DFT results

DFT-r2SCAN predicts that Sr replacing Ga in zinc-blende GaAs (space group F-43m) (defect charge -1, Sr relaxes away from the ideal site) (remark: rough, as an atom is too loosely held to be harmonic) has a Sr–As stretching force constant for the 3 nearest As atoms among the neighbors of Sr and of its initial site of 5.0 eV/Å² and a k_stretch(Sr–As) for the 4th closest As to Sr among those adjacent to it or to its initial site of 5.0 eV/Å².